DFT results

## FeAs [P4/nmm]
r2SCAN meta-GGA results
net magnetic moment μ: 0.00 μ_B/atom